Simulation summary

Na₂ThAu₂Te₄ in C2/m
functional: r²SCAN50
calculated bandgap energy: 3.2 eV

ordered YIn₀.₅Al₀.₅S₃ in R3
functional: DD-r²SCANH
calculated bandgap energy: 3.3 eV

SrMg₃SnN₄ in Cm, +0.75% biaxial strain in the (001) plane
functional: GW (G0W0@HSE06)
calculated bandgap energy: 2.5 eV

Cs₂Ag₂ZrS₃Se in P1
functional: DD-r²SCANH
calculated bandgap energy: 3.6 eV